Computed values

an In DB (neighbors: 2 As, 1 O) near the Al2O3/InAs(001) interface (In-terminated InAs) (0.7 Å into the InAs from interface 2, the lower cation-terminated (001) face of InAs against Al2O3, total charge 0, reaction: among the atoms of In• + HF, a step that breaks In-As and F-H and forms In-O, In-H and Al-F) was studied in LC-ωPBE (remark: one path at one site in one model; a more direct path may be much lower; not checked against measurements), where its TS energy referenced to the separated reactants, neutral dangling bond and gas-phase HF equals 1.05 eV.